Calculated properties

rev-vdW-DF2 predicts that the elementary step *PF → *F + *P on Ir(111) has a stretched F-P bond length in the TS geometry (bond breaking) of 2.13 Å, an imaginary frequency of the transition state (magnitude, rigid slab) of 196 cm⁻¹, a q<sub>Bader</sub>(ads) at the TS of -0.14 e and a ZPE difference between transition state and initial state of -0.04 eV.